First-principles data

formula & symmetry & system & method & remark & result \\
\hline
potassium metaborate (KBO$_2$) & I-42d, #122 & - & PBEsol & without LO-TO splitting & highest phonon wavenumber at q = 0 (without LO–TO splitting) 1009 cm-1 \\
Cd$_3$PClI$_2$ & Pm, #6 & - & AM05 & - & cell volume per atom 35.0 A^3/atom \\
NaBe4As3 & P4/mmm & - & r²SCAN & - & cell volume per atom 16.4 A^3/atom \\
strontium zinc oxide (SrZnO$_2$) & R-3m, #166 & - & mBJ & doubtful & direction-averaged hole mass m$_h$ (harmonic mean) 1.169 mₑ \\
Pt2Te2Cl3F & P1 & - & rVV10 & - & mean nearest-neighbor distance d$_{NN}$(F) 2.208 angstrom \\
Na$_2$KPO$_4$ & I-42m, #121 & - & r2SCAN0+SOC & - & calculated energy band gap 7.26 eV \\
MgIn$_2$HfO$_6$ & R3, #146 & uniaxial strain ∥ [11-20]: -3% & HSE06 & - & cell volume per atom 12.0 A^3/atom \\
Ta$_3$C$_2$ & P-3m1, #164 & - & PET-MAD-S 1.6 (machine-learned potential) & - & cell volume per atom 12.8 A^3/atom \\
Zr$_3$Rh & Pm-3n, #223 & - & HSE06 & - & cell volume per atom 19.8 A^3/atom \\
Ca$_2$CuZn$_3$ & R-3m, #166 & - & PBEsol & - & formation energy -0.21 eV atom⁻¹ \\
TaFe$_2$Rh & I4/mmm, #139 & - & PBEsol & - & B$_0$ 208 GPa \\
CrB-type ScSi & Cmcm & -1% uniaxial strain along [010] & HISS & - & N(E) within ~0.2 eV of E$_F$ 0.386 states/eV per atom; ⟨v$_F$⟩ 5.925 10⁵ m/s; total energy per atom referenced to zero strain 1.435 meV atom⁻¹; tension-positive uniaxial stress -2.632 GPa \\